r2SCAN+rVV10 gives a-(SnO2)0.467(In2O3)0.173(Ga2O3)0.16(SiO2)0.2 (remark: a learned potential made the glass) a minimum thermal conductivity at room temperature (Cahill-Pohl model) of 0.97 W/m·K, a Cahill–Pohl κ_min(T → ∞) of 1.1 W/m·K, a v_L of 5.27 km s⁻¹ and a transverse sound speed c_T of 2.74 km s⁻¹.
r2SCAN+rVV10 predicts that a-Si0.57Al0.43O1.53N0.17 (remark: a learned potential made the glass) has a minimum thermal conductivity at room temperature (Cahill-Pohl model) of 1.3 W/m·K, a Cahill–Pohl κ_min(T → ∞) of 1.6 W/m·K, a v_L of 7.02 km s⁻¹ and a transverse sound speed c_T of 4.07 km s⁻¹.
r2SCAN+rVV10 gives a-(Al2O3)0.117(SiO2)0.112(TeO2)0.771 (remark: a learned potential made the glass) a minimum thermal conductivity at room temperature (Cahill-Pohl model) of 0.69 W/m·K, a Cahill–Pohl κ_min(T → ∞) of 0.74 W/m·K, a v_L of 3.72 km s⁻¹ and a transverse sound speed c_T of 2.17 km s⁻¹.
r2SCAN+rVV10 gives a-Si0.84Zr0.16O0.669N0.887 (remark: a learned potential made the glass) a minimum thermal conductivity at room temperature (Cahill-Pohl model) of 1.3 W/m·K, a Cahill–Pohl κ_min(T → ∞) of 1.7 W/m·K, a v_L of 7.60 km s⁻¹ and a transverse sound speed c_T of 4.34 km s⁻¹.
r2SCAN+rVV10 predicts that a-(Y2O3)0.274(ZrO2)0.548(HfO2)0.178 (remark: a learned potential made the glass) has a minimum thermal conductivity at room temperature (Cahill-Pohl model) of 1.0 W/m·K, a Cahill–Pohl κ_min(T → ∞) of 1.2 W/m·K, a v_L of 5.65 km s⁻¹ and a transverse sound speed c_T of 2.91 km s⁻¹.
r2SCAN+rVV10 predicts that a-Si0.61Ba0.26La0.13O1.368N0.204 (remark: a learned potential made the glass) has a minimum thermal conductivity at room temperature (Cahill-Pohl model) of 0.80 W/m·K, a Cahill–Pohl κ_min(T → ∞) of 0.88 W/m·K, a v_L of 4.67 km s⁻¹ and a transverse sound speed c_T of 2.53 km s⁻¹.
r2SCAN+rVV10 predicts that amorphous Al60Si40 oxide (remark: a learned potential made the glass) has a minimum thermal conductivity at room temperature (Cahill-Pohl model) of 1.3 W/m·K, a Cahill–Pohl κ_min(T → ∞) of 1.6 W/m·K, a v_L of 6.84 km s⁻¹ and a transverse sound speed c_T of 3.99 km s⁻¹.
r2SCAN+rVV10 gives a-(HfO2)0.614(Nb2O5)0.136(ZrO2)0.25 (remark: a learned potential made the glass) a minimum thermal conductivity at room temperature (Cahill-Pohl model) of 0.92 W/m·K, a Cahill–Pohl κ_min(T → ∞) of 1.0 W/m·K, a v_L of 4.88 km s⁻¹ and a transverse sound speed c_T of 2.53 km s⁻¹.
r2SCAN+rVV10 gives a-Ge26Te24Se50 (at.%) (remark: a learned potential made the glass; its conductivities tend to be high) a minimum thermal conductivity at room temperature (Cahill-Pohl model) of 0.25 W/m·K, a Cahill–Pohl κ_min(T → ∞) of 0.26 W/m·K, a v_L of 2.22 km s⁻¹ and a transverse sound speed c_T of 1.22 km s⁻¹.
r2SCAN+rVV10 gives a-As6Te7Se87 (at.%) (remark: a learned potential made the glass; its conductivities tend to be high) a minimum thermal conductivity at room temperature (Cahill-Pohl model) of 0.23 W/m·K, a Cahill–Pohl κ_min(T → ∞) of 0.23 W/m·K, a v_L of 1.97 km s⁻¹ and a transverse sound speed c_T of 1.06 km s⁻¹.
r2SCAN+rVV10 gives a-Al0.57Hf0.43O1.59N0.084 (remark: a learned potential made the glass) a minimum thermal conductivity at room temperature (Cahill-Pohl model) of 1.1 W/m·K, a Cahill–Pohl κ_min(T → ∞) of 1.3 W/m·K, a v_L of 5.78 km s⁻¹ and a transverse sound speed c_T of 3.13 km s⁻¹.
r2SCAN+rVV10 predicts that a-Ga20Ge14Si16S50 (at.%) (remark: a learned potential made the glass; its conductivities tend to be high) has a minimum thermal conductivity at room temperature (Cahill-Pohl model) of 0.54 W/m·K, a Cahill–Pohl κ_min(T → ∞) of 0.57 W/m·K, a v_L of 3.95 km s⁻¹ and a transverse sound speed c_T of 2.25 km s⁻¹.